1. monoclinic Ca<sub>8</sub>TaMo<sub>15</sub>O<sub>32</sub> (calcium tantalum molybdenum oxide) [C2]: r2SCAN+U modulus of rigidity (G) 40 GPa, Young's modulus E 107 GPa
2. orthorhombic Ho<sub>8</sub>Cr<sub>7</sub>MoO<sub>32</sub> (holmium chromium molybdenum oxide) [I222]: r2SCAN+U modulus of rigidity (G) 52 GPa, Young's modulus E 139 GPa
3. orthorhombic KAg<sub>5</sub>Cd<sub>7</sub> intermetallic [Imm2]: DFT-r2SCAN modulus of rigidity (G) 19 GPa, Young's modulus E 51 GPa
4. rhombohedral TaW<sub>4</sub> intermetallic [R-3m]: DFT-r2SCAN modulus of rigidity (G) 137 GPa, Young's modulus E 356 GPa [observed: Ta0.2W0.8 (alloy, Im-3m): Young's modulus = 321 GPa (polycrystal, powder metallurgy, read from smoothed curve)]
5. cubic Fe<sub>6</sub>ZnInN<sub>2</sub> (iron zinc indium nitride) [Fm-3m]: DFT-PBEsol modulus of rigidity (G) 90 GPa, Young's modulus E 235 GPa
6. monoclinic SrCaLaBiO<sub>6</sub> [Pc]: r2SCAN+rVV10 modulus of rigidity (G) 58 GPa, Young's modulus E 150 GPa
7. Pd4GeSb [Pnma]: DFT-r2SCAN modulus of rigidity (G) 29 GPa, Young's modulus E 82 GPa
8. cubic La<sub>3</sub>PBr<sub>3</sub> [I4<sub>1</sub>32]: DFT-r2SCAN modulus of rigidity (G) 19 GPa, Young's modulus E 49 GPa
9. orthorhombic Mg<sub>2</sub>TeO<sub>5</sub> [Cmcm]: DFT-r2SCAN modulus of rigidity (G) 67 GPa, Young's modulus E 172 GPa
10. Hg2CdTe3 [Imm2]: r2SCAN+rVV10 modulus of rigidity (G) 13 GPa, Young's modulus E 36 GPa
11. trigonal Hg<sub>5</sub>TeSe<sub>4</sub> [P3m1]: DFT-PBEsol modulus of rigidity (G) 13 GPa, Young's modulus E 37 GPa
12. tetragonal MnGa<sub>2</sub> intermetallic [P4/mmm]: DFT-PBEsol modulus of rigidity (G) 59 GPa, Young's modulus E 151 GPa
13. tetragonal Nd<sub>2</sub>BiN (neodymium bismuth nitride) [P4/nmm]: r2SCAN+rVV10 modulus of rigidity (G) 27 GPa, Young's modulus E 72 GPa
14. BaZnBiAs [I4/mmm]: r2SCAN+rVV10 modulus of rigidity (G) 29 GPa, Young's modulus E 72 GPa
15. SnSiO4 [Cmcm]: DFT-r2SCAN modulus of rigidity (G) 73 GPa, Young's modulus E 181 GPa
16. tetragonal Hf<sub>2</sub>Al intermetallic [I4/mcm]: DFT-PBEsol modulus of rigidity (G) 53 GPa, Young's modulus E 137 GPa